Formula, Space group, System, Theory, Energy relative to the P3m1 phase [meV atom⁻¹]
4H-SiC, P63mc, relaxed from P63mc, PBE, -0.26